Computed values

With LDA, we obtain for V4P2O [P-6m2, no. 187] a N(E) within ~0.2 eV of EF of 1.170 states/eV per atom.